With GGA-PBE, we obtain for GeSiO$_{4}$ (P-6m2, No. 187) (using the HfSiO$_{4}$ cell parameters) (remark: doubtful) a m$_{h}$* (harmonic average over directions) of 1.930 m₀.
Calculations on Zr$_{2}$PbBaO$_{6}$ (Cm, No. 8) with GGA-PBEsol (remark: doubtful) yield a m$_{h}$* (harmonic average over directions) of 1.634 m₀.